First-principles data

| formula | space group | system | functional | E_vac − E_CBM [eV] |
|---|---|---|---|---|
| rhombohedral ordered In0.5Ga0.5P (11-20) | R-3m | 9.9 Å film | HSE06 | 3.94 |